Calculated properties

According to r2SCAN+rVV10, Fe3RuSi4 (Im-3m) (remark: doubtful: it includes the strain energy of another functional's geometry) has a ΔE_mix vs. Pm-3m FeSi and Pm-3m RuSi of 65.51 meV atom⁻¹.